Computed values

crystal; space group; system; functional; remark; result
MnBiNbO5; P1, no. 1; Sn_{Bi}, 1 in 4; r2SCAN meta-GGA; -; "net spin moment of the cell 1 μB; largest spin moment on one atom 4.285 μB"
CaMg2S3; P-3m1, no. 164; Mg_{i} (q = 0), 24-atom cell; DFT-LDA; doubtful; net spin moment of the cell 0.000 μB